| crystal | space group | case | theory | remark | result |
|---|---|---|---|---|---|
| GaIn5P6 | #1 | S replacing P (site 2 of 3), 1 of 18 replaced | DFT (PBEsol) | doubtful | substitutional energy 0.12 eV |
| BiN2SnTi4 | #187 | neutral Bi-site vacancy, calculated in a cell of 32 atoms | MVS | - | density of states within about 0.4 eV of the Fermi energy 0.594 states/eV per atom |
| O3ScV | #148 | (11-20)-oriented surface, 10.3 Å thick film | HSE06 hybrid DFT | doubtful: it includes the strain energy of another functional's geometry | surface energy 1.67 J m-2 |
| Mg3Pd2Au4Zn3 | Imm2 | - | HSE06 hybrid DFT | - | calculated Eg 0.00 eV |
| CoNi3Rh2Zr2 | #22 | - | PET-OMat-S (machine-learned potential) | - | average volume per atom 14.0 Å^3/atom |
| As2LiO7Sc | #5 | neutral O-site vacancy (site 2 of 4), calculated in a cell of 33 atoms | HSE06 hybrid DFT | - | calculated largest gap near EF 5.080 eV; calculated energy separation between the highest filled and lowest empty states 5.080 eV |
| Al3IrPd2Y3 | #189 | - | HISS | - | density of states within about 0.2 eV of the Fermi energy 0.477 states/eV per atom |
| ordered Ba0.25Sr0.75S | #65 | - | vdW-DF2 | - | calculated largest gap near EF 2.405 eV; calculated energy separation between the highest filled and lowest empty states 2.405 eV |
| L12 Pt3Sn | #221 | (1 1 1)-oriented surface, 6.9 Å thick film | r²SCAN+SOC | - | surface energy 1.38 J m-2 |
| Al4Mo | #8 | Bi replacing Al (site 1 of 7), with 2.08% bismuth | DFT (PBEsol) | - | density of states within about 0.4 eV of the Fermi energy 0.300 states/eV per atom |
| ordered Mg0.5Hg0.5S | #166 | - | DFT (PBEsol) | - | calculated Eg 1.53 eV |
| Na3Ca3AlSb4 | P63mc | neutral H interstitial, 44-atom cell, from the pure elements | r2SCAN meta-GGA | doubtful | energy of formation 1.16 eV |
| Ba4Ir2O9 | #164 | - | r2SCAN meta-GGA | - | lattice constant a 5.855 Å; c 8.044 Å |
| F8SiZn2 | #12 | (1 0 0)-oriented surface, 8.7 Å thick film | HSE06 hybrid DFT | - | surface energy 0.50 J m-2 |
| L12 Fe3Ga | Pm-3m | Au substituting for Fe, 1 in 24 | HSE06 hybrid DFT | doubtful: the cells may differ in a second way, such as a distortion that only some of them made, so their differences needn't come from the stated change | density of states within about 0.4 eV of the Fermi energy 0.376 states/eV per atom; spin polarization near EF -25.71 %; cell spin magnetic moment 65.87 μ_B; largest local magnetic moment (spin contribution) 3.127 μ_B |
| AlNi6Ti5 | #71 | (0 0 1)-oriented surface, 6.0 Å thick film | vdW-DF2 | - | workfunction 4.08 eV |
| Br6CdMn2 | #12 | 2D sheet, 2 monolayers | HSE06 hybrid DFT | - | E_vac − E_VBM 7.35 eV |
| NbPt12Al3 | P4/mmm | neutral Al vacancy (site 2 of 2), 32-atom cell, from the pure elements | r²SCAN+SOC | doubtful: it includes the strain energy of another functional's geometry | energy of formation 3.35 eV |
| Cu2V | #191 | (10-10)-oriented surface, 10.7 Å thick film | rev-vdW-DF2 | - | workfunction 5.38 eV |
| Cu2S3Sn | #43 | (0 1 0)-oriented surface, 5.7 Å thick film | HSE06 hybrid DFT | - | calculated Eg 0.80 eV |
| NiO5Ti2 | #63 | neutral O-site vacancy (next to 1 Ni and 2 Ti), calculated in a cell of 48 atoms | r2SCAN meta-GGA | - | largest local magnetic moment (spin contribution) 1.657 μ_B |
| LaNNiSi | #129 | - | DFT (PBEsol) | - | density of states within about 0.4 eV of the Fermi energy 0.453 states/eV per atom |
| AuSbSn2 | #166 | (11-20)-oriented surface, 8.4 Å thick film | HISS | - | calculated Eg 0.00 eV |
| CmSe2 | #129 | As replacing Se (8-fold site), 1 of 16 replaced | DFT-LDA | doubtful: it includes the strain energy of another functional's geometry | substitutional energy 0.19 eV |
| Fe3Ge | Fm-3m | (110) surface, 8.0 Å film | DFT (PBEsol) | - | net magnetic moment μ 1.52 μ_B/atom |
| AlO4V | #216 | Ge replacing Al, 1 of 8 replaced | r2SCAN meta-GGA | - | lattice constant a 7.964 Å; average nearest-neighbor distance at the 4-coordinate dopant site 1.725 Å; relative change in volume per atom 0.529 % |
| Ba5Al5Sn | P-6m2 | Ga substituting for Al (4-fold site), 1 in 20 | r2SCAN meta-GGA | - | lattice constant a 6.093 Å; c 11.19 Å; average nearest-neighbor distance at the 4-coordinate dopant site 2.661 Å; relative change in volume per atom 0.455 % |
| Co2Cu3Ni6Ru4 | #12 | - | HSE06 hybrid DFT | - | net magnetic moment μ 0.69 μ_B/atom |
| AlInPSb | #25 | neutral In-site vacancy (site 1 of 3), calculated in a cell of 24 atoms | HSE06 hybrid DFT | doubtful | cell spin magnetic moment 0.000 μ_B; largest local magnetic moment (spin contribution) 0.000 μ_B |
| VIr3 | Pm-3m | (311) surface, 4.6 Å film | HSE12s | - | density of states within about 0.2 eV of the Fermi energy 0.750 states/eV per atom |
| Al3Pd | #62 | (1 0 0)-oriented surface, 16.8 Å thick film | r2SCAN meta-GGA | - | density of states within about 0.2 eV of the Fermi energy 0.303 states/eV per atom |
| Co2Ni4Pd | #160 | (11-20)-oriented surface, 6.3 Å thick film | DFT (PBEsol) | - | net magnetic moment μ 0.97 μ_B/atom |